| Formula | Case | Theory | Remark | Result |
|---|---|---|---|---|
| a free-standing (110) film of 5 cation layers cut from polar orthorhombic (Pmn21) HfO2 | indexed on a 3.4 × 5.1 × 3.8 Å cell, in-plane lattice relaxed, with areas as cut, bare | r2SCAN+rVV10 | this method missed its lab check; the film left that phase as it relaxed, and what it became depends on the search | interlayer relaxation between cation layers 1 and 2 relative to the bulk (numbered from the surface, averaged over both faces) 5.7 %; interlayer relaxation between cation layers 2 and 3 relative to the bulk (numbered from the surface, averaged over both faces) 8.5 % |
| vacuum-separated ZrO₂ (1̄11) slab containing 5 cation layers and constructed from the monoclinic structure (space group P21/c) | +1.5% equibiaxial strain, adsorbate-free | r2SCAN+rVV10 | this method missed its lab check | interlayer relaxation between cation layers 1 and 2 relative to the bulk (numbered from the surface, averaged over both faces) 0.3 %; interlayer relaxation between cation layers 2 and 3 relative to the bulk (numbered from the surface, averaged over both faces) 0.0 % |
| free-standing Hf₀.₅Zr₀.₅O₂ slab (parent phase: polar orthorhombic Pca21, orientation: (010), cation layers: 6) | polar axis: c, ordering: alternate Hf/Zr planes, surface substitution: O → 2 F, count on each face: 1 per 27 Å² cell | r2SCAN+rVV10 | not checked against measurements | interlayer relaxation between cation layers 1 and 2 relative to the bulk (numbered from the surface, averaged over both faces) -0.6 %; interlayer relaxation between cation layers 2 and 3 relative to the bulk (numbered from the surface, averaged over both faces) 0.2 %; interlayer relaxation between cation layers 3 and 4 relative to the bulk (numbered from the surface, averaged over both faces) -0.5 % |
| 4-cation-layer α-Al₂O₃(0001) slab (corundum, R3̄c) in vacuum | indexing cell: 4.8 × 4.8 × 13.0 Å, adsorbates: none | r2SCAN+rVV10 | this method missed its lab check | interlayer relaxation between cation layers 1 and 2 relative to the bulk (numbered from the surface, averaged over both faces) -20.0 %; interlayer relaxation between cation layers 2 and 3 relative to the bulk (numbered from the surface, averaged over both faces) 6.4 % |
| (110) slab in vacuum with 10 cation layers cleaved from bulk rock-salt MgO (space group Fm-3m) | 2×2 slab model with a 50 Å² cross section, 5 HF added to each of its two faces | r2SCAN+rVV10 | not checked against measurements | interlayer relaxation between cation layers 1 and 2 relative to the bulk (numbered from the surface, averaged over both faces) 9.0 %; interlayer relaxation between cation layers 2 and 3 relative to the bulk (numbered from the surface, averaged over both faces) -3.0 %; interlayer relaxation between cation layers 3 and 4 relative to the bulk (numbered from the surface, averaged over both faces) 1.4 %; interlayer relaxation between cation layers 4 and 5 relative to the bulk (numbered from the surface, averaged over both faces) -0.7 %; interlayer relaxation between cation layers 5 and 6 relative to the bulk (numbered from the surface, averaged over both faces) 0.6 % |
| free-standing brookite TiO₂ nanosheet with (100) faces and 6 cation layers | indexing cell: 9.2 × 5.4 × 5.1 Å, adsorbates: none | r2SCAN+rVV10 | this method missed its lab check | interlayer relaxation between cation layers 1 and 2 relative to the bulk (numbered from the surface, averaged over both faces) -3.5 %; interlayer relaxation between cation layers 2 and 3 relative to the bulk (numbered from the surface, averaged over both faces) 0.0 %; interlayer relaxation between cation layers 3 and 4 relative to the bulk (numbered from the surface, averaged over both faces) -0.9 % |